Simulation summary

1. polar orthorhombic (Pca2_1) Hf₀.₅Zr₀.₅O₂, Al on 6.25% of cation sites, Ga on 6.25% of cation sites, compensating O vacancies on 3.12% of O sites, σ = 0, single SQS configuration, Hf₁₄Zr₁₄Al₂Ga₂O₆₂: PBEsol (remark: not checked against measurements; the polar phase is strongly distorted) polycrystalline bulk modulus in the Hill approximation 184 GPa, modulus of rigidity (Hill average) 77 GPa
2. polar Pca2₁ phase of ZrO₂ with 9.38 cat.% Sr and compensating vacancies on 4.69% of O sites, σ = 0, single SQS configuration, Zr₂₉Sr₃O₆₁: PBEsol (remark: not checked against measurements) polycrystalline bulk modulus in the Hill approximation 180 GPa, modulus of rigidity (Hill average) 73 GPa
3. polar orthorhombic (Pca2_1) ZrO₂, La on 6.25% of cation sites, Ge on 3.12% of cation sites, compensating O vacancies on 1.56% of O sites, σ = 0, single SQS configuration, Zr₂₉La₂GeO₆₃: PBEsol (remark: not checked against measurements; uncertain, as one strain is very soft) polycrystalline bulk modulus in the Hill approximation 196 GPa, modulus of rigidity (Hill average) 79 GPa
4. Y- and F-doped o-HfO₂ (Pca2₁), Y on 6.25% of cation sites and F on 3.12% of anion sites, σ = 0, single SQS configuration, Hf₃₀Y₂O₆₂F₂: HSE06 (remark: not checked against measurements) polycrystalline bulk modulus in the Hill approximation 213 GPa, modulus of rigidity (Hill average) 113 GPa
5. Pca2₁ ZrO₂ with La on 3.12% and Ta on 3.12% of the cation sites, σ = 0, single SQS configuration, Zr₃₀LaTaO₆₄: r²SCAN+rVV10 (remark: not checked against measurements) polycrystalline bulk modulus in the Hill approximation 204 GPa, modulus of rigidity (Hill average) 105 GPa
6. polar orthorhombic (Pca21) Hf0.5Zr0.5O2 with Y on 12.5% of the cation sites, Ge on 6.25% of the cation sites and compensating vacancies on 3.12% of the O sites, stress-free, one quasi-random Hf13Zr13Y4Ge2O62 cell: r²SCAN+rVV10 (remark: not checked against measurements) polycrystalline bulk modulus in the Hill approximation 193 GPa, modulus of rigidity (Hill average) 88 GPa
7. polar orthorhombic (Pca21) ZrO2 with La on 12.5% of the cation sites and Ta on 12.5% of the cation sites, stress-free, one quasi-random Zr24La4Ta4O64 cell: PBEsol (remark: not checked against measurements; the polar phase is strongly distorted; uncertain, as one strain is very soft) polycrystalline bulk modulus in the Hill approximation 137 GPa, modulus of rigidity (Hill average) 51 GPa
8. P21/c ZrO₂ with 6.25% of the cations replaced by Si and 6.25% by Sn, σ = 0, single SQS configuration, Zr₂₈Si₂Sn₂O₆₄: r²SCAN+rVV10 (remark: not checked against measurements; the monoclinic phase is strongly distorted; a more distorted form of the stress-free monoclinic phase is lower) polycrystalline bulk modulus in the Hill approximation 193 GPa, modulus of rigidity (Hill average) 81 GPa